First-principles data

At the PET-OMat-S (machine-learned potential) level, hexagonal TiCr6Ge6 (space group P6/mmm) shows a V/N of 13.8 A^3/atom.

At the PBEsol+DMFT level, hexagonal NaNbS2 (space group P-6m2) (-3% biaxial strain in the (0001) plane) shows a highest long-lived on-site d-electron moment in the paramagnetic (PM) phase of 0.000 μB and a highest instantaneous on-site magnetic moment of the d electrons of 1.652 μB.

According to SOGGA, orthorhombic MgCdSe2 (space group Amm2) (+0.5% biaxial strain in the (100) plane) has a calculated direct gap Eg,dir of 1.423 eV.

According to DFT-PBEsol, monoclinic Na2LaYTe4 (space group P2/m) has a V/N of 32.1 A^3/atom.

At the DFT (LDA) level, hexagonal As2O3 (space group P63mc) (at 12 GPa) shows a calculated energy band gap of 1.33 eV. In the lab, As2O3 (phase not stated) at ambient pressure shows a band gap of 4.0 eV.

At the HSE06+D3(BJ) level, triclinic C4H4GaI3N2 (space group P-1) (remark: doubtful) shows a conduction-band effective mass of 5.03 m0.

According to PBEsol+DMFT, MnFe3Co2Ni2 (space group Amm2) (at 5 GPa) has a calculated energy band gap of 0.00 eV.

According to DFT (LDA), orthorhombic LiSnNO (space group Pmmn) (on the lattice of LiTiNO) has a calculated direct gap Eg,dir of 2.178 eV.